{"compound": "α-cristobalite SiO2(101) surface with 4.9 single silanol groups per nm²", "system": "band of the N-H stretch of NH bonded to Hf and N (one mode per cell) at the reacting site after the step O-HfCl3* + Me2NNH2 → O-HfCl2(NHNMe2)* + HCl (earlier: HfCl4 binds at O-H and loses Cl as HCl), supercell cross-section 1.6 nm²", "method": "rev-vdW-DF2", "remark": "the product may have lower forms", "mean length of the bonds involved in the stretch [Å]": 1.024}